Calculated properties

We ran r2SCAN+rVV10 with HSE06 band edges on interstitial H in Ba5Sb4 (Cmce) and found that its transition level above valence band (+1/0) is 0.35 eV, its transition level below conduction band (+1/0) is 0.37 eV, its transition level above valence band (0/-1) is 0.61 eV and its transition level below conduction band (0/-1) is 0.12 eV.
When Mg vacancy in Mg2BrCl3 (R-3m) (site 3a at 0 0 0) is calculated with r2SCAN+rVV10 with HSE06 band edges, the unpaired electrons (charge +1) is 1, the unpaired electrons (charge 0) is 0.00, the unpaired electrons (charge -1) is 1 and the unpaired electrons (charge -2) is 0.00.
We ran r2SCAN with HSE06 band edges on silver on the gold site ($\mathrm{Ag_{Au}}$) in AgAuO$_2$ (P2$_1$/c) (at the chemical potentials of the host's decomposition phases) (remark: further charges may be stable) and found that its formation energy with Fermi level in mid gap is 0.17 eV.
When fluorine on the sulfur site ($\mathrm{F_{S}}$) in IrPS (P2$_1$3) is calculated with r2SCAN with HSE06 band edges, the transition level above valence band (+1/0) is 1.97 eV, the transition level below conduction band (+1/0) is 0.74 eV, the transition level above valence band (0/-1) is 2.28 eV and the transition level below conduction band (0/-1) is 0.44 eV.
When the ordered InAs$_{0.25}$P$_{0.75}$ (001) surface (Amm2) (terminated by half a layer of In, with AsP beneath and, on the other side, terminated by half a layer of In, with 2 P beneath) is calculated with r2SCAN+rVV10, the mean surface energy is 1.02 J/m² and the mean tensile surface stress averaged over directions is 0.2 N/m.
We ran r2SCAN meta-GGA on the La$_2$S$_5$Sn (010) surface (Pbam) (S-terminated, with La beneath) and found that its tensile surface stress averaged over directions is -0.6 N/m.
When interstitial Be in ZnBeSe2 (I-42d) (in the growth that favours it most) is calculated with r2SCAN with HSE06 band edges (remark: further charges may be stable), the formation energy with Fermi level at valence band top (charge +2) is -0.61 eV, the formation energy with Fermi level at valence band top (charge +1) is 1.87 eV, the formation energy with Fermi level at valence band top (charge 0) is 4.16 eV, the formation energy with Fermi level at valence band top (charge -1) is 7.13 eV, the formation energy with Fermi level at valence band top (charge -2) is 10.10 eV and the formation energy with Fermi level at valence band top (charge -3) is 14.37 eV.
We ran r2SCAN+rVV10 on the BaFSbSe$_2$ (011) surface (P$\bar{1}$) (Ba-terminated, with Se beneath, from the bulk band edges) and found that its electron affinity is 3.5 eV.
We ran r2SCAN with HSE06 band edges on the oxygen vacancy ($\mathrm{V_{O}}$) in O$_7$S$_3$Si$_2$Y$_4$ (I4$_1$/amd) (Wyckoff position 32i (0.12, 0.11, 0.04), at the chemical potential limit that most favours the defect) (remark: further charges may be stable) and found that its formation energy with Fermi level in mid gap is 1.16 eV.
When the Mg$_2$RhZn (001) surface (Cmcm) (terminated by half a layer of Zn, with Mg$_2$Rh beneath) is calculated with r2SCAN meta-GGA, the outer atoms move out from slab middle (Zn) is 0.78 Å.
We ran r2SCAN with HSE06 band edges on carbon on the oxygen site ($\mathrm{C_{O}}$) in wurtzite beryllium oxide (P6$_3$mc) and found that its transition level above valence band (+1/0) is 3.12 eV, its transition level below conduction band (+1/0) is 6.46 eV, its transition level above valence band (0/-1) is 4.36 eV, its transition level below conduction band (0/-1) is 5.22 eV, its transition level above valence band (-1/-2) is 5.15 eV and its transition level below conduction band (-1/-2) is 4.43 eV.
We ran r2SCAN meta-GGA on the ordered In$_{0.25}$Al$_{0.75}$As (210) surface (P$\bar{4}$3m) (terminated by half a layer of InAl, with As beneath) and found that its surface energy is 1.1 J/m².